DFT results

Crystal & Space group & System & Theory & Remark & Result & measured \\
\hline
O$_{6}$TeW & R-3 & - & r2SCAN meta-GGA & - & lowest optical phonon at the zone centre (negative if imaginary) 182.0 cm⁻¹; mean electronic relative permittivity 5.315; long-wavelength refractive index (mean over directions) 2.305; birefringence (extraordinary less ordinary index) 0.059 & - \\
BrCs$_{2}$IO$_{8}$ & I-4m2 & (001) plane strained biaxially by +0.5% & r2SCAN meta-GGA & - & lowest optical phonon at the zone centre (negative if imaginary) -41.04 cm⁻¹; mean electronic relative permittivity 2.445; long-wavelength refractive index (mean over directions) 1.564; birefringence (extraordinary less ordinary index) -0.006 & - \\
Cs$_{6}$Fr$_{2}$SeTe$_{3}$ & Fmm2 & - & DFT (PBEsol) & - & lowest optical phonon at the zone centre (negative if imaginary) 30.55 cm⁻¹; mean electronic relative permittivity 3.764; long-wavelength refractive index (mean over directions) 1.940 & - \\
HfPtZn$_{4}$ & P6/mmm & - & MACE-MPA-0 (machine-learned potential) & - & lowest optical phonon at the zone centre (negative if imaginary) 60.96 cm⁻¹ & - \\
HfMo5 & P4/mmm & - & HSE06 hybrid DFT & - & lowest optical phonon at the zone centre (negative if imaginary) 79.60 cm⁻¹ & - \\
GeSn & Imm2 & - & r2SCAN meta-GGA & metallic, and in good metals electrons carry most of the heat; the lattice part leaves out scattering by electrons, so may be too high & lowest optical phonon at the zone centre (negative if imaginary) 59.04 cm⁻¹; mean lattice thermal conductivity at 300 K 21.24 W/(m K); mean lattice thermal conductivity at 300 K with a single isotope of each element 22.86 W/(m K) & - \\
AlCdIr$_{2}$ & P4/mmm & - & vdW-DF3-opt2 & - & lowest optical phonon at the zone centre (negative if imaginary) 92.97 cm⁻¹ & - \\
B$_{2}$Ru & Pmmn & (100) plane strained biaxially by +1% & HISS & - & lowest optical phonon at the zone centre (negative if imaginary) 168.7 cm⁻¹ & - \\
FrGaO2 & I-42d & -3.6% biaxial strain in the (001) plane, other dimensions held & r2SCAN+D3(BJ)-ATM & - & lowest optical phonon at the zone centre (negative if imaginary) 35.80 cm⁻¹; mean electronic relative permittivity 3.596; long-wavelength refractive index (mean over directions) 1.896; birefringence (extraordinary less ordinary index) -0.012 & - \\
AlB$_{3}$Ga$_{2}$N$_{2}$P$_{4}$ & Cm & (001)-plane biaxial strain: +1.5%, cell clamped out of plane & r2SCAN meta-GGA & - & lowest optical phonon at the zone centre (negative if imaginary) 106.6 cm⁻¹ & - \\
CaMgAsO4F & C2/c & - & DFT (PBEsol) & - & lowest optical phonon at the zone centre (negative if imaginary) 44.01 cm⁻¹; mean electronic relative permittivity 3.019; long-wavelength refractive index (mean over directions) 1.738 & refractive index = 1.66 (tilasite, single crystal, at 589 nm, single listed index) \\
Al$_{2}$FeIr$_{2}$PtTi$_{2}$ & P-4m2 & - & HSEsol & - & lowest optical phonon at the zone centre (negative if imaginary) 97.60 cm⁻¹ & - \\
Ge$_{2}$Si$_{4}$Ta$_{3}$ & C222 & - & SevenNet-l3i5 (machine-learned potential) & - & lowest optical phonon at the zone centre (negative if imaginary) 101.5 cm⁻¹ & - \\
L21 Co$_{2}$FeGe & - & uniaxial strain ε = -0.8% along [111] & HSE06 hybrid DFT & - & lowest optical phonon at the zone centre (negative if imaginary) 204.3 cm⁻¹ & - \\
HfMoS$_{3}$Te & P3m1 & (0001)-plane biaxial strain: +1.6%, cell clamped out of plane & r2SCAN+rVV10 & - & lowest optical phonon at the zone centre (negative if imaginary) 22.34 cm⁻¹ & - \\
In$_{8}$N$_{5}$P$_{3}$ & P3m1 & - & r2SCAN meta-GGA & - & lowest optical phonon at the zone centre (negative if imaginary) 29.71 cm⁻¹ & - \\
S$_{4}$SnTi & P3m1 & (0001) plane strained biaxially by -2% & rVV10 & - & lowest optical phonon at the zone centre (negative if imaginary) 20.03 cm⁻¹ & - \\
Pb$_{4}$S$_{3}$Se$_{3}$Te$_{2}$ & P3m1 & - & r2SCAN+rVV10 & - & lowest optical phonon at the zone centre (negative if imaginary) -59.28 cm⁻¹ & - \\
LuNaSe$_{2}$ & R-3m & - & PET-OMat-S (machine-learned potential) & - & lowest optical phonon at the zone centre (negative if imaginary) 101.2 cm⁻¹ & - \\
BaRaCaSeO$_{6}$ & F-43m, #216 & cell parameters taken from BaRaCaTeO$_{6}$ & r2SCAN meta-GGA & - & lowest optical phonon at the zone centre (negative if imaginary) 93.45 cm⁻¹; mean electronic relative permittivity 3.879; long-wavelength refractive index (mean over directions) 1.970; birefringence (extraordinary less ordinary index) 0.000 & - \\
BaPbWO6 & P312 & at 2 GPa & r2SCAN meta-GGA & - & lowest optical phonon at the zone centre (negative if imaginary) 25.66 cm⁻¹; mean electronic relative permittivity 4.557; long-wavelength refractive index (mean over directions) 2.135 & - \\
CdI$_{6}$Sr$_{2}$ & P-31m & - & HSE06+D3 & - & lowest optical phonon at the zone centre (negative if imaginary) 17.92 cm⁻¹ & - \\
AuGaMgSr & R3m & - & DFT (PBEsol) & - & lowest optical phonon at the zone centre (negative if imaginary) 39.18 cm⁻¹ & - \\
Br$_{8}$CaSr$_{3}$ & I4/mmm & uniaxial strain ε = -1.5% along [001] & PET-MAD-S 1.6 (machine-learned potential) & - & lowest optical phonon at the zone centre (negative if imaginary) 13.33 cm⁻¹ & - \\
L12 CrNi3 & Pm-3m & - & r2SCAN meta-GGA & - & lowest optical phonon at the zone centre (negative if imaginary) 220.3 cm⁻¹ & - \\
AgCNO & Cmcm & (100) plane strained biaxially by +2% & rVV10 & - & lowest optical phonon at the zone centre (negative if imaginary) 30.82 cm⁻¹ & - \\
tetradymite (Bi$_{2}$STe$_{2}$) & R-3m & - & rVV10 & - & lowest optical phonon at the zone centre (negative if imaginary) 35.50 cm⁻¹ & - \\
AsCaGeRu$_{2}$ & I4mm & (100) plane strained biaxially by +0.5% & PET-OMat-S (machine-learned potential) & - & lowest optical phonon at the zone centre (negative if imaginary) 130.5 cm⁻¹ & - \\
PW$_{2}$ & I4/mcm & same cell size and shape as W$_{2}$B & HSE06 hybrid DFT & - & lowest optical phonon at the zone centre (negative if imaginary) 151.6 cm⁻¹ & - \\
GeLi$_{2}$O$_{4}$Rb$_{2}$ & C2/m & - & MACE-MPA-0 (machine-learned potential) & - & lowest optical phonon at the zone centre (negative if imaginary) -118.6 cm⁻¹ & - \\
Al$_{2}$Ir$_{5}$La & I4/mmm & - & r2SCAN meta-GGA & - & lowest optical phonon at the zone centre (negative if imaginary) 64.61 cm⁻¹ & - \\
Mn2As3P5 & P1 & - & DFT (PBEsol) & - & lowest optical phonon at the zone centre (negative if imaginary) 122.1 cm⁻¹ & - \\